Simulation summary

Crystal  Space group  System  Method  Remark  Average electron effective mass [m_0]  expt.
Mg₄As₂O₉  P3̄  -  r2SCAN  -  0.39  -
CaBaTi₂O₆  P4mm  -  PBEsol  doubtful  0.59  -
ZnAl₂P₂I₂  C2  -  PW91  -  0.46  -
YPaO₄  I4₁/amd  +1.5% biaxial strain in the (001) plane  r2SCAN  -  2.22  -
Ba₂ZrSnO₆  P4/mmm  +3% uniaxial strain along [001]  r2SCAN  -  0.32  -
lutetium tantalate  R3̄m  -  PBE  -  0.79  -
AgAsNF  R3m  -  PW91  -  0.34  -
ScGe₂SbTe₅  P3m1  -0.5% biaxial strain in the (10-10) plane  LDA  -  0.40  -
Ba₂ZrTiO₆  Fm3̄m  -  PBE  -  0.60  -
Ga₃AlO₆  Cm  -2.4% uniaxial strain along [010]  PBE  -  0.27  -
Al3PAs2  Cc  -  PBEsol  doubtful  0.31  -
BaSrTiSnO6  Pmmm  +1.2% biaxial strain in the (100) plane  LDA  -  0.40  -
Pb₂WTeO₈  I4̄  -  LAK  -  1.34  -
Cd₃ZnS₄  Pm  -0.5% biaxial strain in the (001) plane  PBEsol  -  0.13  -
CaMgAsBr  Pmm2  -  PBE+SOC  -  0.21  -
GeCO₄  C2  on the lattice of SiCO4  r2SCAN  -  0.65  -
HgCd₂S₂Se  P3m1  -  PBE  doubtful: the gap is so narrow that the bands may be inverted  0.03  -
KSrCO₃F  P6̄m2  +4.5% uniaxial strain along [0001]  PBEsol  -  0.61  -
Hf₂TiO₆  P3̄m1  -  PBEsol  -  1.82  -
KBe2BO3F2  R32  +1.6% uniaxial strain along [11-20]  mBJ  -  0.69  -
PZT 50/50  P4mm  -  PBE  doubtful  0.93  -
AgScO2  I41/amd  -  LDA (VWN)  doubtful: the gap is so narrow that the bands may be inverted  0.36  -
Bi₂Sb₂S₃Te₃  R3m  +2% biaxial strain in the (001) plane  PBE+D3(BJ)  doubtful  0.22  -
CdMnTe₂  Cm  +0.75% biaxial strain in the (001) plane  PBE  -  0.14  -
zinc metasilicate  Ibam  +1% uniaxial strain along [010]  GLLB-SC  -  0.52  -
Mg₄ZrN₄  P4̄3m  +1.5% biaxial strain in the (001) plane  TPSS  -  0.35  -
GaBP2  R3m  -  PBE  -  0.38  -
HfGeO4  P-421m  +2.4% biaxial strain in the (001) plane, other dimensions held  PW91  -  0.38  -
wurtzite aluminum antimonide  P6₃mc  +1.5% biaxial strain in the (0001) plane  LDA  -  0.14  unstrained AlSb (F-43m): electron mass 0.3 m_e (approximate)
Na2TaNbO6  R3  -  RPBE  -  0.73  -
WMo₃S₆Se₂  P6̄m2  +2.25% uniaxial strain along [11-20]  PBE+D3(BJ)  -  0.65  -
HfZr₃S₈  P4̄3m  -  PBEsol  -  0.36  -